[harmonic transition-state theory on optB88-vdW//rev-vdW-DF2] the reaction Ru(acac)* → Ru(CH3C(O)CHC(CH2)O)* + H* on Ru(10-11), acac: acetylacetonate (remark: the same calculation in rev-vdW-DF2 missed its lab check on barriers; close to its periodic image, so may depend on the cell's size; the barrier may be too low, as DFT didn't follow the whole path): 200 °C forward rate constant, log10(k/s⁻¹) = 9.0, 300 °C forward rate constant, log10(k/s⁻¹) = 9.6, 400 °C forward rate constant, log10(k/s⁻¹) = 10.1, log10 of the reverse rate constant in s⁻¹ at 300 °C, per site at unit coverages = 5.8